DFT results

Formula & Space group & System & Method & Calculated smallest direct gap [eV] & measured \\
\hline
ordered Si$_{0.25}$Ge$_{0.75}$ & P3m1, #156 & (0001)-plane biaxial strain: +1.5% & GFN1-xTB (tight binding) & 0.443 & - \\
Ge$_{2}$ZrSnO$_{6}$ & R3m, #160 & (10$\bar{1}$0)-plane biaxial strain: -1% & LDA & 2.729 & - \\
Sb$_{2}$SeTe$_{2}$ & - & isolated sheet, uniaxial strain ε$_{xx}$ = -0.75%, x ∥ shortest lattice vector & PBE0@PBE & 1.694 & - \\
K2NaCl3 & P-3m1 & - & HSE06@PBE & 6.253 & - \\
W3MoSe5Te3 & P3m1 & -1% biaxial strain in the (0001) plane & rev-vdW-DF2 & 0.335 & - \\
anatase hafnium dioxide & - & - & SCAN & 5.250 & HfO2 (phase not stated): smallest direct gap = 5.9 eV \\
ordered Mg$_{0.5}$Zn$_{0.5}$In$_{2}$O$_{4}$ & F$\bar{4}$3m, #216 & - & PBE0@PBE & 3.878 & - \\
Sr$_{2}$OCl$_{2}$ & Cmmm, #65 & at 6 GPa & HSE06@PBE & 5.391 & - \\
CdTiNSb & P3m1, #156 & - & MS2 & 0.846 & - \\
ordered Hf$_{0.5}$Ti$_{0.5}$O$_{2}$ & P2$_{1}$2$_{1}$2, #18 & - & GGA-PBEsol & 2.615 & - \\
ordered Sc$_{0.8}$In$_{0.2}$N & I4/m, #87 & (100)-plane biaxial strain: -2.4% & LDA & 1.484 & - \\
Cs$_{2}$TeCl$_{3}$Br$_{3}$ & R3m, #160 & - & GGA-PBE & 2.521 & - \\
wurtzite AlP & P63mc & at 0.5 GPa & PBE0@PBE & 3.905 & AlP (zincblende, F-43m) at ambient pressure: smallest direct gap = 3.58 eV (300 K) \\
ordered W$_{0.5}$Mo$_{0.5}$O$_{3}$ & P2$_{1}$, #4 & - & HSE06@PBE & 3.034 & - \\
marcasite-type ruthenium diarsenide & - & ε_[010] = +1.5%, uniaxial & GW (G0W0@PBE) & 1.090 & - \\
SnSi5Ge6 & P3m1 & - & PBE0 & 0.791 & - \\
ordered W$_{0.5}$Mo$_{0.5}$Te$_{2}$ & Pmmn, #59 & ε_[001] = +1.5%, uniaxial & HSE06@PBE & 1.295 & - \\
Cu$_{2}$ZnZrSe$_{4}$ & I$\bar{4}$2m, #121 & - & GGA-PBE & 0.786 & - \\
tetragonal lead titanium oxide & - & +2.4% strain along [110], no Poisson relaxation & HSE & 3.489 & - \\
ordered AlP$_{0.5}$As$_{0.5}$ & P3m1, #156 & - & GGA-PBEsol & 2.105 & - \\
Cs6O2ICl & P-6m2 & - & LDA & 1.795 & - \\
ordered Ge$_{0.5}$Si$_{0.5}$O$_{2}$ & I$\bar{4}$, #82 & - & LDA & 4.719 & - \\
InGa$_{2}$Al$_{3}$N$_{6}$ & Cm, #8 & - & HSE06@PBE & 3.133 & - \\
Ga$_{2}$AlP$_{2}$Sb & P3m1, #156 & cell parameters taken from Ga$_{2}$AlAs$_{2}$Sb & HSE & 0.492 & - \\